Computed values

compound; space group; functional; remark; E_mix (ref. LiCd₂ScTe₄ and LiMg₂ScTe₄, both I4̄2m) [meV per atom]
LiMgCdScTe₄; C2; r²SCANh; doubtful: it includes the strain energy of another functional's geometry; 0.218